{"formula": "InGaZnO4 quenched into the amorphous state at 270 K ps⁻¹", "case": "O atom (bonded to 2 In and 2 Zn; 2.97 Å from the defect) at an O vacancy holding one H (charge +1; as H on metal; the missing O was bonded to 1 In and 2 Zn; nearest metals Zn at 1.8 Å, In at 2.2 Å, Zn at 2.3 Å, In at 2.8 Å and Ga at 3.1 Å)", "xc": "LAK on r2SCAN geometries", "remark": "such values missed their lab check; a learned potential made the glass; includes a lasting rearrangement of the glass", "¹⁷O quadrupolar coupling constant C_Q [MHz]": 1.84}